| Crystal | Symmetry | Method | Remark | Formation energy [eV/atom] |
|---|---|---|---|---|
| SrEuIr4Ge4 | Cmmm | MACE-MPA-0 (machine-learned potential) | - | -0.68 |
| Cd4Cu | I4/mmm | PET-OMat-S (machine-learned potential) | - | 0.04 |
| Ca₆SnS₈ | No. 225 | SCAN | - | -2.06 |
| CaScTaPt2 | I-4m2 | r²SCAN | - | -0.82 |
| Zr₅Mo₂ | No. 139 | PET-OMAD-S (machine-learned potential) | - | 0.03 |
| Pb₄ZnS₄Te | No. 44 | r²SCAN+SOC | doubtful: it includes the strain energy of another functional's geometry | -0.37 |
| TiIrAgAl₆ | No. 99 | LDA | doubtful: it includes the strain energy of another functional's geometry | -0.17 |
| LaY₃Sb₂Se₂ | No. 6 | GGA-PBEsol | - | -1.56 |
| Sr₂Ca₂AsS₂Cl | No. 44 | r²SCAN+D3(BJ)-ATM | doubtful: it includes the strain energy of another functional's geometry | -2.25 |
| Cs3ClI2 | P-3m1 | AM05 | - | -1.71 |
| CdAlGaSe₃Te | No. 1 | PET-OMat-S (machine-learned potential) | - | -0.64 |
| La3FeBi | R3m | r²SCAN | - | -0.43 |
| TiTa2Sb | P42/mmc | BEEF-vdW | - | -0.14 |
| Bi₄Sb₂S₃ | No. 164 | r²SCAN+D3(BJ) | - | -0.19 |
| In₆GaSb₇ | No. 160 | BEEF-vdW | doubtful: it includes the strain energy of another functional's geometry | -0.09 |
| La₂LuNi₂ | No. 65 | HSE | - | -0.26 |
| SrGaAlTe₄ | No. 125 | GGA-PBEsol | - | -0.77 |
| Cd4Se3Te | Pm | revTPSS | - | -0.49 |
| NbRh₃Al₂ | No. 123 | WC | doubtful: it includes the strain energy of another functional's geometry | -0.90 |
| ordered W₀.₅Mo₀.₅O₂ | No. 44 | WC | doubtful: it includes the strain energy of another functional's geometry | -1.72 |
| CaMgZn₂Cd | No. 119 | HSE | - | -0.19 |
| double perovskite Ba₂ScNbO₆ | No. 225 | LDA | doubtful: it includes the strain energy of another functional's geometry | -3.65 |
| K₂YBiSe₃S | No. 6 | PET-OMat-S (machine-learned potential) | - | -1.30 |
| RbCdAs | No. 129 | vdW-DF3-opt2 | doubtful: it includes the strain energy of another functional's geometry | -0.44 |
| MoIr3 | P63/mmc | PET-OMat-S (machine-learned potential) | - | -0.36 |
| MgHf₃As₄ | No. 221 | vdW-DF3-opt1 | - | -0.88 |
| Zr₂Ag₃Ge | No. 25 | N12 | - | -0.20 |
| scheelite-type yttrium orthovanadate | - | GGA-PBEsol | - | -3.07 |
| Nb₂OsNiSn₂ | No. 122 | LDA | doubtful: it includes the strain energy of another functional's geometry | -0.25 |
| ordered In₀.₈Ga₀.₂As | No. 44 | optB88-vdW | doubtful: it includes the strain energy of another functional's geometry | -0.21 |
| W₂NbRu₂Cu | No. 99 | r²SCAN | - | 0.13 |
| Ta₃HfV₂C₆ | No. 99 | GGA-PBEsol | - | -0.62 |